[r2SCAN with HSE06's shift] amorphous TaBaGeOx (Ta:Ba:Ge = 59:28:13) (remark: a learned potential made the glass): calculated Tauc gap = 4.87 eV, refractive index at 633 nm = 1.938
[r2SCAN with HSE06's shift] amorphous Al-Si-B-O-N (cation ratio Al:Si:B = 53:25:22, N/(N+O) = 0.16) (remark: a learned potential made the glass): calculated Tauc gap = 5.95 eV, refractive index at 633 nm = 1.665
[r2SCAN with HSE06's shift] amorphous ZrLaOx (Zr:La = 54:46) (remark: a learned potential made the glass): calculated Tauc gap = 5.28 eV, refractive index at 633 nm = 2.113
[r2SCAN with HSE06's shift] amorphous Ge–Sb–Te–S (21 at.% Ge, 13 at.% Sb, 45 at.% Te and 21 at.% S) (remark: a learned potential made the glass; this method failed a lab check: Tauc gap, between like materials): calculated Tauc gap = 0.833 eV
[r2SCAN with HSE06's shift] amorphous Ge–Si–Te (5 at.% Ge, 5 at.% Si and 90 at.% Te) (remark: a learned potential made the glass; this method failed a lab check: Tauc gap, between like materials): calculated Tauc gap = 0.632 eV
[r2SCAN with HSE06's shift] amorphous BiBaLaNbOx (Bi:Ba:La:Nb = 38:29:23:10) (remark: a learned potential made the glass): calculated Tauc gap = 3.51 eV, refractive index at 633 nm = 2.061
[r2SCAN with HSE06's shift] amorphous Ge–Sb–S (22 at.% Ge, 36 at.% Sb and 42 at.% S) (remark: a learned potential made the glass; this method failed a lab check: Tauc gap, between like materials): calculated Tauc gap = 0.677 eV
[r2SCAN with HSE06's shift] amorphous SiAlOx (Si:Al = 67:33) (remark: a learned potential made the glass): calculated Tauc gap = 6.54 eV, refractive index at 633 nm = 1.495
[r2SCAN with HSE06's shift] amorphous niobium hafnium oxide (Hf/(Nb+Hf) = 0.09) (remark: a learned potential made the glass): calculated Tauc gap = 4.14 eV
[r2SCAN with HSE06's shift] amorphous Zr50Hf27Al18Sr5 oxynitride with 32% N (remark: a learned potential made the glass): calculated Tauc gap = 3.54 eV, refractive index at 633 nm = 2.313
[r2SCAN with HSE06's shift] amorphous Sb–Se (51 at.% Sb and 49 at.% Se) (remark: a learned potential made the glass; this method failed a lab check: Tauc gap, between like materials): calculated Tauc gap = 0.863 eV
[r2SCAN with HSE06's shift] amorphous Al-Y-Si-O-N (cation ratio Al:Y:Si = 49:26:25, N/(N+O) = 0.16) (remark: a learned potential made the glass): calculated Tauc gap = 5.25 eV, refractive index at 633 nm = 1.805
[r2SCAN with HSE06's shift] amorphous Ta52Ge48 oxide (remark: a learned potential made the glass): calculated Tauc gap = 4.91 eV, refractive index at 633 nm = 1.910
[r2SCAN with HSE06's shift] amorphous SiBaOx (Si:Ba = 70:30) (remark: a learned potential made the glass): calculated Tauc gap = 6.14 eV, refractive index at 633 nm = 1.602
[r2SCAN with HSE06's shift] amorphous LaZrScOx (La:Zr:Sc = 56:33:11) (remark: a learned potential made the glass): calculated Tauc gap = 5.14 eV, refractive index at 633 nm = 2.090
[r2SCAN with HSE06's shift] amorphous Al46Ta29Si18Hf7 oxide (remark: a learned potential made the glass): calculated Tauc gap = 5.19 eV, refractive index at 633 nm = 1.803